Simulation summary

RPBE on r2SCAN geometries run on gallium phosphide (space group No. 216), Ga knock-on, 13.1 eV transferred to an atom coordinated to 4 P, single event, 144 atoms per cell, 0 K, initial momentum along [-1 1 0.2], 43° off the direction to a bonded atom, Ga lying 3.8 Å downrange at a lateral offset of 0.5 Å (remark: not checked against measurements) finished: potential energy over the perfect crystal's (at the trajectory's highest frame) = 9.25 eV
r2SCAN run on tungsten diselenide, W knock-on, 2H, bonded to 6 Se, 150 atoms at 0 K, r2SCAN+rVV10 lattice, kick [-1 0.52 0.48 0.11], 36° off bond, 0.9 Å impact parameter with the W atom 3.2 Å ahead, one run after a 51.4 eV kick (remark: not checked against measurements) finished: potential energy over the perfect crystal's (at the trajectory's highest frame) = 38.66 eV